Computed values

Calculations on a Ru atom (in C8H10O2Ru; bonded to 6 C, and to 3 Ta of the surface) of the adsorbed product of the step Ru(dmbd)(CO)3 → Ru(dmbd)(CO)2* + CO* (dmbd = 2,3-dimethylbutadiene) on clean Ta(110) (coverage 0.81 × 10¹⁴ cm⁻²) with r2SCAN on r2SCAN+rVV10 geometries (remark: the product may have lower forms) yield a ground-state Bader charge of Ru of 0.20 e, a Ru Bader charge (core-hole state, incl. hole charge) of -0.13 e and an adsorbate Bader electron gain in the core-hole state (overstates charge transfer) of 1.02.
With r2SCAN+rVV10, we obtain for a cluster of 3 Fe atoms on the clean rutile TiO2(110) surface (lowest-energy non-flat-lying structure) (remark: depends on the slab's thickness) a minimum intra-cluster Fe-Fe bond length of 2.28 Å, a minimum distance to surface O atoms of 1.99 Å, a Bader net charge on the supported cluster (positive = electron-deficient) of 1.31 e, a net Hirshfeld spin moment of the cluster of 9.4 μB and an adhesion energy relative to the free cluster frozen in its supported geometry (positive = bound) of 4.77 eV.
With binary-encounter-Bethe (BEB) theory on Hartree-Fock orbitals with an ωB97M-V threshold, we obtain for gaseous AlMe2(OEt) (name: ethoxodimethylaluminium) (remark: this method missed its lab check) a peak electron-impact total ionization cross section (TICS) of 15.6 Å².
Calculations on Si on Zr's site next to Ta on Zr's site in monoclinic ZrO2 in P21/c (charge 0, spin 1/2, about C1 symmetry, nucleus: Zr with 7 O at 2.04 to 2.28 Å, 3.47 Å from the atom with the most spin) with PBEsol on HSE06 geometries (remark: not checked against measurements; this charge is never the stable one) yield a ⁹¹Zr quadrupole coupling constant CQ of -17.9 MHz.
With binary-encounter-Bethe (BEB) theory on G0W0 levels//ωB97X-D3(BJ), we obtain for gaseous MoH2Cl (name: chlorodihydridomolybdenum) (remark: not checked against measurements) a peak electron-impact total ionization cross section (TICS) of 10.3 Å² and an incident electron energy at maximum ionization cross section of 66 eV.
Calculations on Hf on In's site near the interface of amorphous HfO2 on amorphous In3GaZn2O8 (4.6 Å into the amorphous In3GaZn2O8 from interface 1, at a site bonded to 6 O, Fermi level at the VBM of amorphous In3GaZn2O8, against hcp Hf and tetragonal In) with DFT (r2SCAN) (remark: one site in one model; not checked against measurements) yield a formation energy (q = +1) of -6.98 eV.
Calculations on a pair of C-on-S defects facing each other across a suspended 2H-WS2 monolayer with dielectric-dependent range-separated hybrid r2SCAN (remark: such values missed their lab check) yield a donor level (+1/0) above Ev of 0.19 eV, a donor level (+1/0) below Ec of 2.74 eV, a position of the +1/0 defect transition level relative to E_vac of -6.24 eV, an acceptor level (0/-1) above Ev of 1.36 eV, an acceptor level (0/-1) below Ec of 1.57 eV and a position of the 0/-1 defect transition level relative to E_vac of -5.08 eV.
Calculations on the reaction GeH3(g) + H* → GeH4(g) (abstraction by a radical) at a surface Ge atom on Ge(110) surface with H termination (surface cell area 1.36 nm²) with rev-vdW-DF2//r2SCAN+rVV10 (remark: not checked against measurements) yield an overall reaction energy, from separated reactants to separated products of -0.68 eV, an energy of the adsorbed products relative to the separated reactants, before desorption of -0.84 eV and an energy required to desorb the gaseous product of 0.16 eV.
With RPBE on r2SCAN+rVV10 geometries, we obtain for the short-circuited TiN(111)/wz-Al0.67Sc0.33N(0001)/TiN(111) heterostructure with each electrode terminated by its Ti plane (8 cation planes thick, ordered alloy with zigzag chains of the rarer cation, rock-salt TiN strained to fit the film, single domain, with Si in place of all the outermost cations at its top interface) (remark: not checked against measurements; the electrode is strained by up to 5.6%; an interface reacted) a net energy change on reversing the polarization from down to up of -1.14 J m⁻².
Calculations on H2 adsorbed on bare GaN(10-10) (coverage 1.01 per nm², reacted: split into H (on N) and H (on Ga), 1 H-H bond opened) with rev-vdW-DF2//r2SCAN+rVV10 (remark: not checked against measurements; other products may be lower) yield an energy of reactive adsorption from the gas phase, negative for exothermic adsorption of -1.31 eV.
Calculations on C on Si's site near Si on Hf's site in Hf2Si in I4/mcm, #140 with RPBE + defect scattering theory (remark: not checked against measurements) yield a Δρ0,avg/c in the dilute limit of 43.2 μΩ cm per at.%.
Calculations on a surface Zn atom (bonded to 4 O; 1.3 Å below the adsorbate-free surface's top heavy atom; one of 3 alike) beside intact adsorbed SiH2I2 on hydroxylated (0001) surface of wurtzite ZnO with 5.6 bridging OH groups per nm² (coverage 0.92 × 10¹⁴ cm⁻²) with PBEsol ΔSCF on r2SCAN+rVV10 geometries (remark: its lab check passed, but had no case like this; the slab has an unscreened polarization field; the slab's own field lowers the top's lines by roughly 0.2 eV against the substrate's; at best metastable, as a reacted form is lower; a bond of the surface opens) yield a binding energy offset of the zinc 2p3/2 photoemission peak from the substrate's own peak of 0.48 eV.